First-principles data

r2SCAN predicts that orthorhombic CaSrTi₂O₆ (space group Amm2) has a hole mass (harmonic mean over directions) of 1.240 m_e.
GLLB-SC predicts that trigonal Sc₂Ge₂Te₅ (space group P3̄m1) (at 8 GPa) has a hole mass (harmonic mean over directions) of 0.124 m_e.